Computed values

Within G0W0@r²SCAN, BaHfB2O6 (R-3c) is found to have an offset of the lowest direct bandgap above the fundamental bandgap in one-shot GW before excitonic corrections of 0.00 eV.
SbB3O6 (C2) was studied in G0W0@r²SCAN, where its offset of the lowest direct bandgap above the fundamental bandgap in one-shot GW before excitonic corrections equals 0.57 eV.
GaN5O14 (C2) was studied in G0W0@r²SCAN, where its offset of the lowest direct bandgap above the fundamental bandgap in one-shot GW before excitonic corrections equals 0.00 eV.
Within G0W0@r²SCAN, Ruddlesden-Popper barium orthostannate (I4/mmm) is found to have an offset of the lowest direct bandgap above the fundamental bandgap in one-shot GW before excitonic corrections of 0.37 eV.
zinc borate phosphate (Zn3(BO3)(PO4)) (Pna21) was studied in G0W0@r²SCAN, where its offset of the lowest direct bandgap above the fundamental bandgap in one-shot GW before excitonic corrections equals 0.21 eV.
GaSc3O6 (R-3) was studied in G0W0@r²SCAN, where its offset of the lowest direct bandgap above the fundamental bandgap in one-shot GW before excitonic corrections equals 0.08 eV.
SnMg2GeP4 (I-4) was studied in G0W0@r²SCAN, where its offset of the lowest direct bandgap above the fundamental bandgap in one-shot GW before excitonic corrections equals 0.00 eV.
alpha-zirconium(IV) sulfate was studied in G0W0@r²SCAN, where its offset of the lowest direct bandgap above the fundamental bandgap in one-shot GW before excitonic corrections equals 0.02 eV.
orthorhombic perovskite calcium zirconium sulfide was studied in G0W0@r²SCAN, where its offset of the lowest direct bandgap above the fundamental bandgap in one-shot GW before excitonic corrections equals 0.00 eV.
half-Heusler YPdBi (F-43m) was studied in G0W0@r²SCAN, where its offset of the lowest direct bandgap above the fundamental bandgap in one-shot GW before excitonic corrections equals 0.00 eV.
Within G0W0@r²SCAN, Tl2SeS (Fmmm) is found to have an offset of the lowest direct bandgap above the fundamental bandgap in one-shot GW before excitonic corrections of 0.62 eV.
Within G0W0@r²SCAN, BaInAlTe4 (I222) is found to have an offset of the lowest direct bandgap above the fundamental bandgap in one-shot GW before excitonic corrections of 0.21 eV.
Within G0W0@r²SCAN, ErKTe2 (R-3m) (remark: 4f levels left out) is found to have an offset of the lowest direct bandgap above the fundamental bandgap in one-shot GW before excitonic corrections of 1.07 eV.
MgB2C2 (Pnnm) was studied in G0W0@r²SCAN, where its offset of the lowest direct bandgap above the fundamental bandgap in one-shot GW before excitonic corrections equals 0.44 eV.
magnesium hafnate (MgHfO3) (R3c) was studied in G0W0@r²SCAN, where its offset of the lowest direct bandgap above the fundamental bandgap in one-shot GW before excitonic corrections equals 0.02 eV.
ZnMg3O4 (Cm) was studied in G0W0@r²SCAN, where its offset of the lowest direct bandgap above the fundamental bandgap in one-shot GW before excitonic corrections equals 0.00 eV.